Simulation summary

formula  space group  case  lab value  theory  formation energy [eV/atom]
TaRe  Fd-3m, cubic  -  -  r²SCAN  -0.23
Ti3Ni3Sb4  I-43d  -  -  r2SCAN+rVV10  -0.45
V3Cr2C4  Cmcm, orthorhombic  -  -  PBE  -0.32
MnCrMoO6  P4_2nm, tetragonal  -  -  r2SCAN+U  -2.06
Ce2IrIn8  P4/mmm, tetragonal  -  -  PBE  -0.40
Mn2SbTe  I-42d, tetragonal  -  -  r²SCAN  -0.20
BaWO4  Cmc2_1, orthorhombic  -  BaWO4 (I41/a): formation enthalpy -407 kcal/mol (298 K)  r²SCAN  -2.77
Fe3GaTe2  P6_3/mmc, hexagonal  -  -  PBE  -0.14
V4B3C2  Cmcm  -  -  PBE  -0.66
TlYS2  R-3m, rhombohedral  -  -  r2SCAN+rVV10  -1.74
Co2PdF6  P-31m, trigonal  -  -  r2SCAN+U  -2.03
NaYSi2O4(OH)4  P21  -  -  r2SCAN+rVV10  -2.39
K8Pb  R-3, rhombohedral  -  -  r²SCAN  -0.05
NiMnI2  R3m, rhombohedral  -  -  r2SCAN+rVV10  -0.30
CuFeF6  P2/c, monoclinic  -  -  r2SCAN+U  -2.16
VCo3B2  P6/mmm, hexagonal  -  -  r²SCAN  -0.15
SrYb2F6  P-6, hexagonal  -  -  r2SCAN+rVV10  -4.13
Li2Ga2PbSn  P6_3mc, hexagonal  -  -  PBE  -0.18
PtF2  Pbca, orthorhombic  -  -  r²SCAN  -0.88
Na4BaBi2  R-3m, rhombohedral  -  -  r2SCAN+rVV10  -0.69
BaCd2Bi2  Pnma  -  -  r²SCAN  -0.54
LiPd6B  R-3, rhombohedral  -  -  r²SCAN  -0.29
cubic perovskite KMnF3  -  -  -  r2SCAN+U  -3.04
Mg5Ag  P-62m, hexagonal  spin-restricted  -  r²SCAN  -0.06
MoCl3  R32, rhombohedral  -  MoCl3 (phase not stated): formation enthalpy -393.1 kJ/mol, or -1.019 eV/atom (298 K)  r2SCAN+U+rVV10  -1.26
Pt8In2As  P4/mmm  -  -  r²SCAN  -0.42
paraelectric SbSI  -  -  SbSI (phase not stated): formation enthalpy -25.4 kcal/mol (vapour pressure measurement)  r2SCAN+D4  -0.37
V2O5  C2/m, monoclinic  -  V2O5 (Pmmn): formation enthalpy -373 kcal/mol (298 K)  r²SCAN  -2.43
double perovskite Ba2MgTeO6  -  -  -  r²SCAN  -2.52
BeB3O5F  Pc, monoclinic  -  -  r²SCAN  -2.72
KPtSb  P63/mmc  -  -  r²SCAN  -0.47
MgSc3B2O4  R3m, rhombohedral  -  -  PBE  -2.37